Computed values

With r²SCAN, we obtain for Nb<sub>2</sub>MoRu (P4/mmm, #123) an avg. Bader charge (Nb) of 0.91 e, an avg. Bader charge (Mo) of -0.49 e and an avg. Bader charge (Ru) of -1.33 e.